Computed values

formula & space group & system & theory & remark & result & measured \\
\hline
AgCa$_{2}$GaSe$_{4}$ & #121 & - & GW (G0W0@HSE06) & - & calculated smallest direct gap 3.166 eV & - \\
CdHg$_{3}$Zn$_{4}$Se$_{8}$ & #156 & - & DFT-r2SCAN & - & density 6.436 g/cm³; mean distance to the nearest neighbour 2.524 Å; lattice constant a 4.167 Å; lattice constant c 27.58 Å; mean distance from the Se site to its 4 nearest neighbours 2.567 Å & - \\
Cu$_{2}$CaGeSe$_{4}$ & #121 & - & DFT-r2SCAN & - & hole mass (harmonic mean over directions) 0.750 m_e & - \\
VNi2Zn & P4/mmm & - & r2SCAN-L & - & energy of formation -0.22 eV/atom & - \\
Sb$_{5}$AlN$_{3}$P$_{3}$ & #156 & - & TM & - & energy of formation 0.26 eV/atom & - \\
BaGaSi & #187 & - & DFT-r2SCAN & - & volume 26.7 Å³/atom & - \\
KMg$_{2}$BO$_{3}$Cl$_{2}$ & #155 & - & SevenNet-l3i5+D3(BJ) (machine-learned potential) & - & elastic constant C44 5.55 GPa; highest zone-centre vibration of the computed cell 1228 cm⁻¹; Poisson's ratio (Hill average) 0.305; longitudinal speed of sound in a polycrystal 4.802 km/s; transverse speed of sound in a polycrystal 2.542 km/s; elastic Debye temperature 305.7 K & - \\
Cu$_{2}$HgSnS$_{2}$Te$_{2}$ & #42 & - & PET-MAD-S 1.6 (machine-learned potential) & - & lowest optical phonon at the zone centre (negative if imaginary) 25.91 cm⁻¹ & - \\
Mn4BC & I422 & - & PET-OMat-S (machine-learned potential) & - & volume 8.7 Å³/atom & - \\
ZnMnSn & P4/nmm & - & DFT-HSE06 & not the ground state & elastic constant C13 33.94 GPa; elastic constant C33 146.5 GPa; elastic constant C44 24.51 GPa; largest spin moment on one atom 4.269 μB; Poisson's ratio (Hill average) 0.266; longitudinal speed of sound in a polycrystal 3.897 km/s & - \\
Sr$_{2}$ScBiO$_{6}$ & #87 & - & DFT (LDA) & doubtful: it includes the strain energy of another functional's geometry & energy of formation -2.80 eV/atom & - \\
Ga$_{2}$Al$_{2}$N$_{3}$P & #35 & - & M06-2X & - & calculated smallest direct gap 3.639 eV & - \\
ZrTiTa2Si2 & P4mm & - & vdW-DF-cx & - & calculated band gap 0.00 eV & - \\
thortveitite-type cobalt pyroarsenate & - & - & DFT-HSE06 & - & net moment 0.55 μB/atom & - \\
CaICl & C2/m & - & rVV10 & - & calculated band gap 3.80 eV & - \\
Zr$_{2}$PdSi$_{2}$ & #71 & - & DFT-r2SCAN & - & lattice constant a 3.809 Å; lattice constant b 5.406 Å; lattice constant c 8.250 Å; density 6.746 g/cm³; mean distance to the nearest neighbour 2.557 Å & - \\
strontium disilicide & #186 & same cell size and shape as BaSi$_{2}$ & DFT-r2SCAN & - & mean distance to the nearest neighbour 2.748 Å; mean distance from the Sr site to its 16 nearest neighbours 3.715 Å & - \\
gold & - & (111)-plane biaxial strain: -1.5% & N12 & - & density of states within about 0.2 eV of the Fermi level 0.276 states/eV per atom; mean Fermi velocity 13.79 10⁵ m/s; Drude plasma energy (mean over directions) 9.033 eV; Drude plasma energy (in the basal plane) 9.078 eV; Drude plasma energy (along c) 8.943 eV; resistivity times mean free path, ρλ (mean over directions) 8.426 10⁻¹⁶ Ω m² & unstrained Au (Fm-3m): plasma energy = 8.6 eV (Drude model), plasma energy = 8.7 eV, plasma energy = 8.89 eV (Drude fit to optical data) \\
Sc$_{2}$AlIn & #225 & - & DFT-r2SCAN & - & volume 20.8 Å³/atom & - \\
BaInAl & #139 & - & PET-OMAD-S (machine-learned potential) & - & shear modulus (Hill average) 15.97 GPa; Young's modulus (Hill average) 40.00 GPa; elastic constant C11 51.14 GPa; elastic constant C12 2.95 GPa; elastic constant C13 23.01 GPa; elastic constant C33 46.35 GPa & - \\
MgAgAs & P4/nmm & - & DFT-PBEsol & - & energy of formation -0.30 eV/atom & - \\
La$_{4}$SnSe$_{3}$ & #139 & - & MACE-MPA-0 (machine-learned potential) & - & elastic constant C44 19.71 GPa; Poisson's ratio (Hill average) 0.273; longitudinal speed of sound in a polycrystal 4.070 km/s; transverse speed of sound in a polycrystal 2.273 km/s; elastic Debye temperature 241.8 K & - \\
BaSnWO6 & P312 & - & r2SCAN+rVV10 & - & volume 15.5 Å³/atom & - \\
NbSiC2 & P63mc & - & DFT-HSE06 & - & density of states within about 0.2 eV of the Fermi level 0.328 states/eV per atom & - \\